DFT results

With optB88-vdW//r2SCAN+rVV10, we obtain for the reaction Hf(NMe2)4 → C8H23HfN4* + H* (by C-H scission; Hf(NMe2)4 = tetrakis(dimethylamido)hafnium) at a full inhibitor layer of methanesulfonic acid (bound by MeSO3H → CH3SO3* + ½ H2; 5.7 per nm²) on bare Ru(0001) (1.57 nm² cell) (remark: not checked against measurements; a product has no bond to the surface, and might desorb; includes a rearrangement of the surface; the inhibitors move aside, over an unknown barrier) a reaction energy before product desorption, relative to the separated reactants of -1.92 eV.
Calculations on the formation of C* and OH* from CH* and O* on the Mo(110) facet with optB88-vdW//rev-vdW-DF2 (remark: not checked against measurements) yield a ΔE$_{rxn}$ (species adsorbed separately) of 1.16 eV.
Calculations on the reaction [I]* + HfCl4 → Cl* + [I]HfCl3 at a full inhibitor layer of iodoethane (bound by EtI → C2H4* + I* + ½ H2; 2.7 per nm²) on bare W(110) (1.48 nm² cell) with r2SCAN+rVV10 (remark: not checked against measurements) yield a reaction energy including product desorption, relative to the separated reactants of 0.92 eV.
Calculations on the reaction Al(CH3)F* → Al(CH3)* + F* on Rh(211) with optB88-vdW//rev-vdW-DF2 (remark: this method puts whole depositions too far uphill) yield a ΔE$_{rxn}$ (species adsorbed separately) of 0.39 eV.
With rev-vdW-DF2//r2SCAN+rVV10, we obtain for the etch step (*O)3SiF + H2O(g) + H2O(g) → (*O)2SiF(OH) + *OH + H2O(g) (H2O breaking the Si-O back bond, with a second H2O as the proton's relay) on amorphous SiO$_{2}$ surface bearing 4.1 OH per square nanometer (site: Si, initial bonds: F 1.58 Å, O 1.60 Å, O 1.61 Å, O 1.63 Å, bond broken: 1.61 Å, cell area: 1.45 nm²) (remark: not checked against measurements; one patch of a glass that a learned potential made; one site of one small amorphous model; other bonds change too; the reference surface relaxed to a lower form; the surface is metastable, as it has a lower form) an energy of reaction for infinitely separated reactants and products of -1.28 eV, a final-state energy relative to the separated reactants (products still adsorbed) of -1.82 eV and a desorption energy E$_{des}$ of the volatile product of 0.54 eV.
Calculations on CH$_{2}$CHCHCH$_{2}$* → CH$_{2}$CHCHCH* + H* on N/Ti-terminated TiN(100) with rev-vdW-DF2 (remark: not checked against measurements) yield a ΔE$_{rxn}$ (species adsorbed separately) of 1.47 eV.
With RPBE//rev-vdW-DF2, we obtain for the reaction Pt(CH2)(CH3)* → Pt(CH3)* + CH2* on Si-terminated PtSi(011) (axes b < a < c) (remark: this method puts whole depositions too far uphill) a ΔE$_{rxn}$ (species adsorbed separately) of -0.03 eV.
Calculations on the reaction Al(CH3CH(CH2)CH3)2(CH2CHCH2)* → Al(CH3CH(CH2)CH3)(CH2CHCH2)* + CH3CH(CH2)CH3* on Al/Co-terminated CoAl(110) with RPBE//rev-vdW-DF2 (remark: this method puts whole depositions too far uphill; a bond is so stretched that an adsorbate may be little more than its pieces; the program warned about an electronic state) yield a ΔE$_{rxn}$ (species adsorbed separately) of -0.51 eV.
With r2SCAN+rVV10//rev-vdW-DF2, we obtain for the reaction CH3C(C)N* → CH3CC* + N* on Co(0001) (remark: not checked against measurements) a ΔE$_{rxn}$ (species adsorbed separately) of -0.07 eV.
With RPBE//rev-vdW-DF2, we obtain for the reaction TiCpCl3* + H* → TiCpCl2* + HCl* on Al-terminated Al3Ti(110) (remark: this method puts whole depositions too far uphill) a ΔE$_{rxn}$ (species adsorbed separately) of 0.65 eV.
Calculations on the etch step (*Si)SiCl3 → *SiCl + SiCl2(g) (SiCl2 leaving; once the site has reacted with 2 HCl) on Si(110):H (1 H per top Si) (simulation cell of 1.25 nm²) with r2SCAN+rVV10 (remark: this method missed its lab check on desorption; may include the relief of strain in an etched pit) yield a ΔE$_{rxn}$ (to separated products) of -0.28 eV.
Calculations on the reaction 2 Sb (top layer) → Sb2(g) + a dimer vacancy (desorption of a group V dimer) at the two atoms of one dimer (bare Sb and bare Sb) on clean silicon (001) surface with a 2×1 reconstruction (A = 2.36 nm² per surface cell) with RPBE//r2SCAN+rVV10 (remark: not checked against measurements; its electronic state is in doubt) yield a ΔE$_{rxn}$ (separated products) of 4.42 eV.